Computed values

DFT-r2SCAN gives LaNa3Cl6 in R-3, No. 148 a lattice constant a of 7.005 Å, a lattice constant c of 19.98 Å, a density of 2.467 g/cm³, a mean distance to the nearest neighbour of 2.752 Å and a shortest distance between two atoms of 2.739 Å. DFT-r2SCAN gives a (11-20)-oriented surface of CrZnLa2O6 in R-3, No. 148 (slab thickness = 5.5 Å) an electron affinity of 3.37 eV. SCAN gives Al12NbTi3 in Im-3m, No. 229 (remark: doubtful: it includes the strain energy of another functional's geometry) an energy of mixing from TiAl3 and NbAl3 in the Pm-3m structure of 0.324 meV/atom. DFT-r2SCAN predicts that a V_Sc⁰ center (9-fold site) in AuRh2Sc5 in Fmmm, No. 69 (32-atom supercell, referenced to the pure elements) has a formation energy of 2.15 eV. DFT-PBEsol predicts that a film with its surfaces parallel to the (11-20) planes of Pd2ZrLaSb2 (film thickness ~9 Å, plane indexed on the ordered lattice, Lu replacing the outermost La atoms) has a computed band gap of 0.00 eV. DFT-PBEsol predicts that ordered Rb0.5Na0.5PbSb in Cm, No. 8 has a bulk modulus of 21 GPa. r2SCAN+SOC predicts that a V_Pt⁰ center in PtRu2Nb in P4/mmm, No. 123 (periodic cell with 32 atoms) has a density of states within about 0.4 eV of the Fermi level of 0.768 states/eV per atom. DFT-HSE06 gives a (100)-oriented surface of CuAg3 in P4/nmm, No. 129 (slab thickness = 4.3 Å) a density of states within about 0.2 eV of the Fermi level of 0.230 states/eV per atom. DFT-PBEsol gives a film with its surfaces parallel to the (11-20) planes of WTaC2 (film thickness ~7 Å) a density of states within about 0.2 eV of the Fermi level of 0.562 states/eV per atom. DFT-r2SCAN gives NiCo10Mn in Pmm2, No. 25 (remark: doubtful: the result may owe much to the strain of another method's geometry) a magnetic moment of 1.74 μB per atom. DFT-HSE06 gives a V_Zr⁰ center in Ti2ZrN3 in P-3m1, No. 164 (48-atom supercell, referenced to the pure elements) (remark: doubtful: it includes the strain energy of another functional's geometry) a formation energy of 2.68 eV. vdW-DF3-opt2 gives SnGe3Si in Cm a density of states within about 0.4 eV of the Fermi level of 0.070 states/eV per atom. SG4 predicts that InTlNi6Y4Ge8 in I-42m, No. 121 has a density of states within about 0.4 eV of the Fermi level of 0.386 states/eV per atom. GAM predicts that a neutral Se-on-Si antisite in ThSiSe in I4/mmm (30-atom cell, from the pure elements) (remark: doubtful: it includes the strain energy of another functional's geometry) has a formation energy of -1.83 eV. DFT-HSE06 gives a Cd_Cu center (next to 3 Al, 3 Co, 1 Cu and 4 Hf) in Al2Cu3CoHf2 in P3m1, No. 156 (1 out of 12) a substitution energy of 1.11 eV. DFT-r2SCAN predicts that a Zr_Mo⁰ center in MoZr3C2N2 in P1, No. 1 (periodic cell with 32 atoms) has a density of states within about 0.4 eV of the Fermi level of 0.272 states/eV per atom. DFT (LDA) predicts that a (100)-oriented surface of Sc5SbTe4 in I4/m, No. 87 (slab thickness = 9.2 Å) (remark: doubtful: it includes the strain energy of another functional's geometry) has a surface energy of 0.77 J/m². HISS gives a (100)-oriented surface of Sc5As4S in I4/m, No. 87 (slab thickness = 8.5 Å) a work function of 3.66 eV. DFT-HSE06 predicts that a Li_Ta center in Co2Ta in Fd-3m, No. 227 (1 out of 8) has a density of states within about 0.4 eV of the Fermi level of 0.455 states/eV per atom, a spin polarisation near the Fermi level of 10.33 % and a largest spin moment on one atom of 2.269 μB. DFT-r2SCAN predicts that a (100)-oriented surface of Co2SrN2 in I4/mcm, No. 140 (slab thickness = 6.0 Å) has an ionization energy of 2.98 eV. DFT (LDA) predicts that the (101) surface of Sr2Pd in I4/mcm (12.7 Å film) has a work function of 2.77 eV. vdW-DF2 predicts that PtCoIr2 in P4mm, No. 99 (remark: doubtful) has a magnetic moment of 0.29 μB per atom. DFT-HSE06 gives a Cs_Ba center (site 1 of 3) in hexagonal perovskite Ta4Ba5O15 (1 out of 5) a computed gap between filled and empty levels of 0.000 eV, a net spin moment of the cell of 1 μB and a largest spin moment on one atom of 0.201 μB. DFT-PBEsol gives a (11-20)-oriented surface of NbZr2HfN4 in R3m, No. 160 (slab thickness = 6.4 Å) a work function of 3.15 eV.